DFT results

clean Ru(0001) surface, RuO4 adsorbed on a full inhibitor layer of hexafluoroacetylacetone (enol) (bound by Hhfac → C5HO2F6* + ½ H2; 2.5 per nm²), cell footprint 1.57 nm², gas pressure set to 10 Pa by transition-state theory on optB88-vdW//r2SCAN+rVV10 (remark: not checked against measurements; it binds more strongly between the inhibitors; with estimated vibrations) => log10 of the equilibrium fractional coverage by the intact molecule, ignoring reactions (250 °C) -8.6
alpha-quartz SiO2 (space group P3221), B on Si's site next to F on O's site, charge -1, spin 1/2, about C1 symmetry, nucleus: B with 3 O at 1.43 to 1.44 Å and 1 F at 1.48 Å, part of the defect, 3.45 Å from the atom with the most spin by HSE (remark: this charge is never the stable one; in a test radical the isotropic part was over 25% off the all-electron value) => isotropic ¹¹B hyperfine coupling a 4.90 MHz, axial ¹¹B hyperfine coupling b (A∥ = a + 2b) 1.48 MHz